We ran r2SCAN+U on Na6FeF8 in Immm and found that its Curie Weiss temperature is -0.98 K.